First-principles data

According to DFT-r2SCAN, NiCr2S4 (space group C2/m) has an energy of formation of -0.90 eV/atom.